First-principles data

crystal  space group  case  method  power reflection coefficient at 589 nm [%]  index of refraction at 589 nm  k at 589 nm  index of refraction at 193 nm  k at 193 nm
TiIr  Pm-3m  at 8 GPa  AM05  44.88  3.709  2.178  1.091  2.674